Simulation summary

| compound | symmetry | case | experimental value | functional | remark | result |
|---|---|---|---|---|---|---|
| La2IrAg | R-3m | (11-20) surface, film thickness 4.2 Å | - | r2SCAN | - | work function 3.00 eV |
| BiSe2 (bismuth diselenide) | C2/m | - | - | HSE06+D3 | - | average interlayer distance d 4.828 Å |
| In8PAs6Sb | Cm | - | - | r2SCAN | - | lattice parameter a 29.47 Å; cell length b 4.329 Å; c-axis length 7.513 Å |
| MgScPd4Sn2 | R-3m | neutral Sn vacancy, 32-atom cell, from the pure elements | - | HSE06 | doubtful: it includes the strain energy of another functional's geometry | E_form 2.46 eV |
| In2Au2Sn | P-3m1 | - | - | r2SCAN | - | formation energy from the elements -0.16 eV per atom |
| NbAuAl | P-6m2 | neutral antisite Au on the Nb sublattice, supercell of 36 atoms | - | PBEsol | - | N(E) within ~0.4 eV of EF 0.599 states/eV per atom |
| LiUN2 | I4_1/amd | Y-on-U substitution, Y doping level: 12.5% | - | PBEsol | - | lattice parameter a 4.331 Å; c-axis length 10.95 Å; average distance from the impurity site to the 6 nearest atoms 2.362 Å; ΔV_atom/V_atom -0.217 % |
| Ca3Pd2Au | Cmmm | (010) surface, 14.8 Å film | - | r2SCAN | - | surface formation energy 0.78 J m-2 |
| Cu2O (dicopper oxide) | Cmcm | (100) surface, film thickness 3.7 Å | Cu2O (Pn-3m): electron affinity = 3.1 eV (approximate value) | r2SCAN+D4 | - | EA 4.12 eV |
| MgPd4In3 | I4/mmm | Al-on-Mg substitution, on 1 of 4 sublattice sites | - | HSE06 | doubtful | ΔE_sub -0.02 eV |
| ThTa2O7 | C2/m | N-on-O substitution (site 1 of 7), on 1 of 28 sublattice sites | - | SevenNet-l3i5 (machine-learned potential) | - | ΔE_sub 4.31 eV |
| rhombohedral sodium azide | - | (10-10) surface, film thickness 6.3 Å | - | HSE12s | - | calculated electronic band gap 3.68 eV |
| Ca3Pd4Sn2 | C2/m | (010) surface, film thickness 4.5 Å | - | PBEsol | doubtful | N(E) within ~0.2 eV of EF 0.425 states/eV per atom |
| Y3Sc2 | R-3m | (11-20) surface, film thickness 3.4 Å | - | WC | - | calculated electronic band gap 0.00 eV |
| CaMg4Sn3 | P4/mmm | Cd-on-Mg substitution, Cd doping level: 25% | - | r2SCAN | - | lattice parameter a 4.727 Å; c-axis length 9.542 Å; average distance from the impurity site to the 4 nearest atoms 2.912 Å; ΔV_atom/V_atom 0.375 % |
| Mg2Pd3Sb | - | (11-20) film, about 9 Å thick (on the ordered crystal's own axes), with Cd for the outermost Mg | - | r2SCAN | - | calculated electronic band gap 0.00 eV |
| NiIn2GeO6 | R3 | - | - | PBEsol+DMFT | - | largest screened d-shell local moment in the paramagnetic phase 1.884 Bohr magnetons; largest instantaneous d-shell moment m_inst 1.916 Bohr magnetons |
| KTaN2 | I-42d | - | - | HSE06 | - | average volume per atom 18.5 A^3/atom |
| Sc6Te2Se | C2/m | - | - | HSE06 | - | N(E) within ~0.2 eV of EF 0.481 states/eV per atom |
| BeZn3Se4 | P-43m | Ga-on-Zn substitution, on 1 of 12 sublattice sites | - | r2SCAN | - | lattice parameter a 5.567 Å; average distance from the impurity site to the 4 nearest atoms 2.580 Å; ΔV_atom/V_atom 1.488 % |
| Ba2Pt5Si | I4mm | Ga substituting for Si, 1 in 4 | - | PBEsol | - | N(E) within ~0.4 eV of EF 0.391 states/eV per atom |
| InGa3As4 | P3m1 | neutral Ga vacancy defect (site 2 of 3), pure-element reservoirs, 32-atom supercell | - | PBEsol | doubtful | E_form 3.02 eV |
| Sr3ZrAl2O9 | P-3m1 | neutral Al vacancy defect, supercell of 45 atoms | - | r2SCAN | - | N(E) within ~0.4 eV of EF 0.700 states/eV per atom |
| HfPdNiAl | P63mc | - | - | r2SCAN+rVV10 | - | N(E) within ~0.2 eV of EF 0.551 states/eV per atom |